DFT results

## CCH2CH2C + O → CCH2CHC + OH reaction with all species adsorbed on Ru(0001)
harmonic transition-state theory on optB88-vdW//rev-vdW-DF2 results
remark: the same calculation in rev-vdW-DF2 missed its lab check on barriers
log10 k_fwd (s⁻¹ per site, unit coverages) at 200 °C: -3.2
log10 k_fwd (s⁻¹ per site, unit coverages) at 300 °C: -0.5
log10 k_fwd (s⁻¹ per site, unit coverages) at 400 °C: 1.5
log₁₀(k_−1/s⁻¹), reverse step, per site with θ = 1 for each reacting adsorbate, T = 300 °C: 4.3

## reaction MoO(OH)* → MoO* + OH* on Mo/Si-terminated tetragonal MoSi2(110)
harmonic transition-state theory on rev-vdW-DF2 results
remark: this method missed its lab check on barriers
log10 of the forward rate coefficient in s⁻¹ at 200 °C: -5.6
log10 of the forward rate coefficient in s⁻¹ at 300 °C: -2.4
log10 of the forward rate coefficient in s⁻¹ at 400 °C: -0.1
log₁₀(k_−1/s⁻¹), reverse step, per site with θ = 1 for each reacting adsorbate, T = 300 °C: 8.8

## reaction NiCp(NO)* → Ni(NO)* + (Cp)* on Ni-terminated δ-Ni2Si(100) (axes b < a < c)
harmonic transition-state theory on RPBE//rev-vdW-DF2 results
log10 of the forward rate coefficient in s⁻¹ at 200 °C: 2.5
log10 of the forward rate coefficient in s⁻¹ at 300 °C: 4.4
log10 of the forward rate coefficient in s⁻¹ at 400 °C: 5.7
log₁₀(k_−1/s⁻¹), reverse step, per site with θ = 1 for each reacting adsorbate, T = 300 °C: 3.2
log10 of the fraction of gas-phase collisions with the surface that lead to reaction at 300 °C: -1.6

## CHCHCHCCHCHO + O → CHCHCHCCHCO + OH reaction with all species adsorbed on Ir(111)
harmonic transition-state theory on optB88-vdW//rev-vdW-DF2 results
remark: the same calculation in rev-vdW-DF2 missed its lab check on barriers
log10 k_fwd (s⁻¹ per site, unit coverages) at 200 °C: -4.4
log10 k_fwd (s⁻¹ per site, unit coverages) at 300 °C: -1.4
log10 k_fwd (s⁻¹ per site, unit coverages) at 400 °C: 0.8
log₁₀(k_−1/s⁻¹), reverse step, per site with θ = 1 for each reacting adsorbate, T = 300 °C: -2.7

## reaction Mo(CH2CHCH2)Cp(CO)2* → Mo(CH2CHCH)Cp(CO)2* + H* on Mo(110) precovered with 4.6 H per nm², in-plane cell area 1.75 nm²
harmonic transition-state theory on optB88-vdW//rev-vdW-DF2 results
remark: the same calculation in rev-vdW-DF2 missed its lab check on clean surfaces' barriers; a bond is so stretched that an adsorbate may be little more than its pieces; an adsorbed state may be short-lived; may be too fast, as any rise to the separated fragments isn't counted
log10 of the forward rate coefficient in s⁻¹ at 200 °C: 7.8
log10 of the forward rate coefficient in s⁻¹ at 300 °C: 8.7
log10 of the forward rate coefficient in s⁻¹ at 400 °C: 9.4

## CHCHCHCCHC(ads) → CCHCHCCHC(ads) + H(ads) on the Rh(111) surface
harmonic transition-state theory on r²SCAN+rVV10//rev-vdW-DF2 results
remark: the same calculation in rev-vdW-DF2 missed its lab check on barriers; the slab's lower magnetic state isn't used
log10 of the forward rate coefficient in s⁻¹ at 200 °C: 10.9
log10 of the forward rate coefficient in s⁻¹ at 300 °C: 11.4
log10 of the forward rate coefficient in s⁻¹ at 400 °C: 11.7
log₁₀(k_−1/s⁻¹), reverse step, per site with θ = 1 for each reacting adsorbate, T = 300 °C: 7.6

## the reaction Cu(hfac)2* → Cu(hfac)* + hfac* on Al-terminated θ-CuAl2(001), hfac: hexafluoroacetylacetonate
harmonic transition-state theory on rev-vdW-DF2 results
remark: this method missed its lab check on barriers; it probably has a faster way to split
log10 of the forward rate coefficient in s⁻¹ at 200 °C: 8.5
log10 of the forward rate coefficient in s⁻¹ at 300 °C: 9.1
log10 of the forward rate coefficient in s⁻¹ at 400 °C: 9.6
log10 of the fraction of gas-phase collisions with the surface that lead to reaction at 300 °C: 0.0

## the reaction BF3* → BF2* + F* on W(110)
harmonic transition-state theory on rev-vdW-DF2 results
remark: this method missed its lab check on barriers
log10 of the forward rate coefficient in s⁻¹ at 200 °C: 9.8
log10 of the forward rate coefficient in s⁻¹ at 300 °C: 10.4
log10 of the forward rate coefficient in s⁻¹ at 400 °C: 10.8
log₁₀(k_−1/s⁻¹), reverse step, per site with θ = 1 for each reacting adsorbate, T = 300 °C: 10.5
log10 of the fraction of gas-phase collisions with the surface that lead to reaction at 300 °C: -0.7

## C2H5(a) → C2H4(a) + H(a) on the (110) face of CsCl-prototype RuSi terminated by both Ru and Si
harmonic transition-state theory on rev-vdW-DF2 results
remark: this method missed its lab check on barriers
log10 of the forward rate coefficient in s⁻¹ at 200 °C: 5.8
log10 of the forward rate coefficient in s⁻¹ at 300 °C: 7.0
log10 of the forward rate coefficient in s⁻¹ at 400 °C: 7.8
log₁₀(k_−1/s⁻¹), reverse step, per site with θ = 1 for each reacting adsorbate, T = 300 °C: 5.4

## cleavage of hydrogen from surface-bound CH2, with CH and H both staying adsorbed, on Mo5Si3(110) terminated by silicon
harmonic transition-state theory on r²SCAN+rVV10//rev-vdW-DF2 results
remark: the same calculation in rev-vdW-DF2 missed its lab check on barriers
log10 of the forward rate coefficient in s⁻¹ at 200 °C: 7.6
log10 of the forward rate coefficient in s⁻¹ at 300 °C: 8.6
log10 of the forward rate coefficient in s⁻¹ at 400 °C: 9.2
log₁₀(k_−1/s⁻¹), reverse step, per site with θ = 1 for each reacting adsorbate, T = 300 °C: 6.0

## reaction Zr(Cp)* + H* → Zr* + CpH* on Si-terminated ZrSi2(021) (axes c < a < b)
harmonic transition-state theory on r²SCAN+rVV10//rev-vdW-DF2 results
remark: the same calculation in rev-vdW-DF2 missed its lab check on barriers; only an estimate, as no saddle converged
log10 k_fwd (s⁻¹ per site, unit coverages) at 200 °C: -28.1
log10 k_fwd (s⁻¹ per site, unit coverages) at 300 °C: -20.9
log10 k_fwd (s⁻¹ per site, unit coverages) at 400 °C: -15.9
log₁₀(k_−1/s⁻¹), reverse step, per site with θ = 1 for each reacting adsorbate, T = 300 °C: -1.9

## Ru(CH3CH(CH2)CH3)F4* + H* → RuF4* + CH3CH(CH3)CH3* on the Al-terminated RuAl(100) surface
harmonic transition-state theory on optB88-vdW//rev-vdW-DF2 results
remark: the same calculation in rev-vdW-DF2 missed its lab check on barriers; the saddle is only one stage's, and another may be higher; a much lower path may exist; DFT didn't follow the whole path
log10 k_fwd (s⁻¹ per site, unit coverages) at 200 °C: -1.4
log10 k_fwd (s⁻¹ per site, unit coverages) at 300 °C: 1.1
log10 k_fwd (s⁻¹ per site, unit coverages) at 400 °C: 2.8
log₁₀(k_−1/s⁻¹), reverse step, per site with θ = 1 for each reacting adsorbate, T = 300 °C: -2.6

## dissociation of adsorbed Al(N(CH3)2)3Br into adsorbed Al(N(CH3)2)3 and Br on Al-terminated Al3Ti(110)
harmonic transition-state theory on optB88-vdW//rev-vdW-DF2 results
remark: the same calculation in rev-vdW-DF2 missed its lab check on barriers
log10 of the forward rate coefficient in s⁻¹ at 200 °C: 5.7
log10 of the forward rate coefficient in s⁻¹ at 300 °C: 7.1
log10 of the forward rate coefficient in s⁻¹ at 400 °C: 8.1
log₁₀(k_−1/s⁻¹), reverse step, per site with θ = 1 for each reacting adsorbate, T = 300 °C: 3.9

## the reaction CH3* + O* → CH2* + OH* on Co(0001)
harmonic transition-state theory on RPBE//rev-vdW-DF2 results
log10 k_fwd (s⁻¹ per site, unit coverages) at 200 °C: 0.4
log10 k_fwd (s⁻¹ per site, unit coverages) at 300 °C: 2.6
log10 k_fwd (s⁻¹ per site, unit coverages) at 400 °C: 4.2
log₁₀(k_−1/s⁻¹), reverse step, per site with θ = 1 for each reacting adsorbate, T = 300 °C: 6.2

## reaction Ni(tmeda)Cl2* + H* → Ni(tmeda)Cl* + HCl* on Si-terminated NiSi2(111), tmeda: tetramethylethylenediamine
harmonic transition-state theory on r²SCAN+rVV10//rev-vdW-DF2 results
remark: the same calculation in rev-vdW-DF2 missed its lab check on barriers; a lower path, on which other bonds change too, may exist; only an estimate, as no saddle converged; further bonds break past the saddle
log10 k_fwd (s⁻¹ per site, unit coverages) at 200 °C: 1.8
log10 k_fwd (s⁻¹ per site, unit coverages) at 300 °C: 3.9
log10 k_fwd (s⁻¹ per site, unit coverages) at 400 °C: 5.4
log₁₀(k_−1/s⁻¹), reverse step, per site with θ = 1 for each reacting adsorbate, T = 300 °C: 3.0

## the reaction Ta(N(CH3)2)2N* + H* → Ta(N(CH3)2)N* + HN(CH3)2* on N-terminated ε-TaN(10-11)
harmonic transition-state theory on r²SCAN+rVV10//rev-vdW-DF2 results
remark: the same calculation in rev-vdW-DF2 missed its lab check on barriers; the saddle is only one stage's, and another may be higher; DFT didn't follow the whole path
log10 k_fwd (s⁻¹ per site, unit coverages) at 200 °C: -12.9
log10 k_fwd (s⁻¹ per site, unit coverages) at 300 °C: -8.3
log10 k_fwd (s⁻¹ per site, unit coverages) at 400 °C: -5.0
log₁₀(k_−1/s⁻¹), reverse step, per site with θ = 1 for each reacting adsorbate, T = 300 °C: 3.8

## transfer of one chlorine atom from SiClN(C(CH3)(NCH3))(CH3)* to the Si-terminated (011) face of RhSi (MnP structure, b < a < c) to leave SiN(C(CH3)(NCH3))(CH3)*
harmonic transition-state theory on rev-vdW-DF2 results
remark: this method missed its lab check on barriers; the saddle has no imaginary mode on a rigid slab
log10 of the forward rate coefficient in s⁻¹ at 200 °C: 9.7
log10 of the forward rate coefficient in s⁻¹ at 300 °C: 10.1
log10 of the forward rate coefficient in s⁻¹ at 400 °C: 10.5
log₁₀(k_−1/s⁻¹), reverse step, per site with θ = 1 for each reacting adsorbate, T = 300 °C: 9.3

## breakup of surface-bound SiH2I into surface-bound SiH2 and I fragments on (021)-oriented, Si-terminated C49 TiSi2 (crystal axes chosen so that a < c < b)
harmonic transition-state theory on r²SCAN+rVV10//rev-vdW-DF2 results
remark: the same calculation in rev-vdW-DF2 missed its lab check on barriers
log10 of the forward rate coefficient in s⁻¹ at 200 °C: 8.9
log10 of the forward rate coefficient in s⁻¹ at 300 °C: 9.6
log10 of the forward rate coefficient in s⁻¹ at 400 °C: 10.1
log₁₀(k_−1/s⁻¹), reverse step, per site with θ = 1 for each reacting adsorbate, T = 300 °C: 4.0

## splitting of CH3C(C)NC(CH3)NC(CH2)CH2* into co-products CH3C(N)NC(CH2)CH2* and CH3CC* on the (111) face of copper
harmonic transition-state theory on optB88-vdW//rev-vdW-DF2 results
remark: the same calculation in rev-vdW-DF2 missed its lab check on barriers
log10 of the forward rate coefficient in s⁻¹ at 200 °C: 3.6
log10 of the forward rate coefficient in s⁻¹ at 300 °C: 5.3
log10 of the forward rate coefficient in s⁻¹ at 400 °C: 6.6
log₁₀(k_−1/s⁻¹), reverse step, per site with θ = 1 for each reacting adsorbate, T = 300 °C: 4.1

## reaction Al(C2H5)(acac)* → Al(acac)* + C2H5* on Al/Ni-terminated NiAl(110), acac: acetylacetonate
harmonic transition-state theory on optB88-vdW//rev-vdW-DF2 results
remark: the same calculation in rev-vdW-DF2 missed its lab check on barriers
log10 of the forward rate coefficient in s⁻¹ at 200 °C: 3.2
log10 of the forward rate coefficient in s⁻¹ at 300 °C: 4.8
log10 of the forward rate coefficient in s⁻¹ at 400 °C: 5.9
log₁₀(k_−1/s⁻¹), reverse step, per site with θ = 1 for each reacting adsorbate, T = 300 °C: 10.2

## the reaction CH2NH2* → CHNH2* + H* on Al-terminated γ-TiAl(110)
harmonic transition-state theory on optB88-vdW//rev-vdW-DF2 results
remark: the same calculation in rev-vdW-DF2 missed its lab check on barriers
log10 of the forward rate coefficient in s⁻¹ at 200 °C: 3.8
log10 of the forward rate coefficient in s⁻¹ at 300 °C: 5.4
log10 of the forward rate coefficient in s⁻¹ at 400 °C: 6.5
log₁₀(k_−1/s⁻¹), reverse step, per site with θ = 1 for each reacting adsorbate, T = 300 °C: 3.8

## the reaction Al(N(CH3)2)(CH3)* → Al(N(CH3)2)* + CH3* on Al/Sc-terminated Al3Sc(111)
harmonic transition-state theory on optB88-vdW//rev-vdW-DF2 results
remark: the same calculation in rev-vdW-DF2 missed its lab check on barriers
log10 of the forward rate coefficient in s⁻¹ at 200 °C: -1.2
log10 of the forward rate coefficient in s⁻¹ at 300 °C: 1.3
log10 of the forward rate coefficient in s⁻¹ at 400 °C: 3.0
log₁₀(k_−1/s⁻¹), reverse step, per site with θ = 1 for each reacting adsorbate, T = 300 °C: 6.6

## SiCl2* → SiCl* + Cl* on the Sc/Si-terminated ScSi(010) surface (lattice constants c < a < b)
harmonic transition-state theory on rev-vdW-DF2 results
remark: this method missed its lab check on barriers; the barrier may be far too high, as the path may not begin at the reactant's lowest pose; only an estimate, as no saddle converged
log10 of the forward rate coefficient in s⁻¹ at 200 °C: 5.7
log10 of the forward rate coefficient in s⁻¹ at 300 °C: 6.9
log10 of the forward rate coefficient in s⁻¹ at 400 °C: 7.8
log10 of the fraction of gas-phase collisions with the surface that lead to reaction at 300 °C: 0.0